Simulation summary

| Compound | Theory | Remark | Result |
|---|---|---|---|
| Mo_1 on monolayer MoTe2 | transition-state theory on PBEsol with r2SCAN+rVV10's prefactor | the same calculation in r2SCAN+rVV10 missed its lab check on barriers; the adatom is metastable, as it's lower once it enters or rearranges the surface; assumes that the spin changes freely along the path; functionals disagree on its spin | hop frequency per pathway in the easiest direction at 25 °C 37000 s⁻¹; hop frequency per pathway in the easiest direction at 100 °C 1.4e+06 s⁻¹; hop frequency per pathway in the easiest direction at 250 °C 9e+07 s⁻¹; hop frequency per pathway in the easiest direction at 400 °C 9e+08 s⁻¹ |
| single Pd atom adsorbed on a two-monolayer pseudomorphic Pd film on Ru(0001) | transition-state theory on r2SCAN+rVV10 | not checked against measurements; the added element's arrangement is assumed | hop frequency per pathway in the easiest direction at 25 °C 2.3e+10 s⁻¹; hop frequency per pathway in the easiest direction at 100 °C 5.5e+10 s⁻¹ |
| a single Ta adatom on Cu(110) | transition-state theory on r2SCAN+rVV10 | this method missed its lab check on barriers; the adatom is metastable, as it's lower once it enters or rearranges the surface; the prefactor is assumed, and may be tenfold off; only a scale, as the barrier is under 3 kT | hop frequency per pathway in the easiest direction at 250 °C 2.3e+11 s⁻¹; hop frequency per pathway in the easiest direction at 400 °C 4.1e+11 s⁻¹ |
| a single Ru adatom on one layer of pseudomorphic Ru on Ta(110) | transition-state theory on PBEsol | not checked against measurements; the adatom is partly embedded, or the surface buckles under it; the clean slab's structure differs between functionals; the added element's arrangement is assumed; the prefactor is assumed, and may be tenfold off | hop frequency per pathway in the easiest direction at 25 °C 38000 s⁻¹; hop frequency per pathway in the easiest direction at 100 °C 2.1e+06 s⁻¹; hop frequency per pathway in the easiest direction at 250 °C 2.3e+08 s⁻¹; hop frequency per pathway in the easiest direction at 400 °C 3.2e+09 s⁻¹ |
| a single Cu adatom on Co(0001) with a quarter monolayer of C | transition-state theory on RPBE | not checked against measurements; the added element's arrangement is assumed; only a scale, as the barrier is under 3 kT | hop frequency per pathway in the easiest direction at 400 °C 1.5e+11 s⁻¹ |
| single Ru atom adsorbed on Si(111) with a monolayer of F (one atop each top-layer Si atom) | transition-state theory on r2SCAN+rVV10 | this method missed its lab check on barriers; the search for paths was incomplete; a saddle lies slightly off the traced path; it lies within the top layers, so is no ordinary adatom; may depend on the cell and k-mesh; assumes that the spin changes freely along the path; an idealized termination; the prefactor is assumed, and may be tenfold off | hop frequency per pathway in the easiest direction at 25 °C 1.1e-16 s⁻¹; hop frequency per pathway in the easiest direction at 100 °C 8e-11 s⁻¹; hop frequency per pathway in the easiest direction at 250 °C 0.00044 s⁻¹; hop frequency per pathway in the easiest direction at 400 °C 2.5 s⁻¹ |
| single Mg adatom on bare α-quartz SiO2(0001), closed by siloxane bridges | transition-state theory on r2SCAN+rVV10 | this method missed its lab check on barriers; the prefactor is assumed, and may be tenfold off; only a scale, as the barrier is under 3 kT | hop frequency per pathway in the easiest direction at 25 °C 3.7e+12 s⁻¹; hop frequency per pathway in the easiest direction at 100 °C 5.2e+12 s⁻¹; hop frequency per pathway in the easiest direction at 250 °C 8.2e+12 s⁻¹; hop frequency per pathway in the easiest direction at 400 °C 1.1e+13 s⁻¹ |
| single Cu adatom on 1.5% biaxially tensile-strained Rh(111) | transition-state theory on RPBE with PBEsol's prefactor | not checked against measurements | hop frequency per pathway in the easiest direction at 25 °C 3.6e+10 s⁻¹; hop frequency per pathway in the easiest direction at 100 °C 8.1e+10 s⁻¹ |